At the r2SCAN+rVV10 level, orthorhombic Ni₃Rb₂Se₄ (Fmmm, #69) shows a computed minimum direct band gap of 0.87 eV.
At the HSE06 hybrid DFT level, trigonal CsNaRbSb (P3̄m1, #164) shows a computed minimum direct band gap of 0.98 eV, a computed band-gap energy (incl. SOC) of 0.80 eV and a computed minimum direct band gap with spin-orbit coupling of 0.80 eV.
At the HSE06 hybrid DFT level, trigonal Cs₂LaNpSe₄ (P3̄m1, #164) shows a computed minimum direct band gap of 1.76 eV.
At the HSE06 hybrid DFT level, triclinic C₇H₄N₂F₂ (P1̄, #2) shows a computed minimum direct band gap of 4.69 eV and a computed band-gap energy (incl. SOC) of 4.66 eV.
According to HSE06 hybrid DFT, orthorhombic MgMoNiO₉P₂ (Pnma, #62) has a computed minimum direct band gap of 2.07 eV.
At the HSE06 hybrid DFT level, orthorhombic CrCsI₃ (Pbcn, #60) shows a computed minimum direct band gap of 2.33 eV and a computed band-gap energy (incl. SOC) of 2.23 eV.
According to HSE06 hybrid DFT, monoclinic AuBr₆Pu (C2/m, #12) has a computed minimum direct band gap of 1.06 eV.
According to HSE06 hybrid DFT, orthorhombic AlInP₂S₈ (P222, #16) has a computed minimum direct band gap of 3.61 eV and a computed band-gap energy (incl. SOC) of 3.61 eV.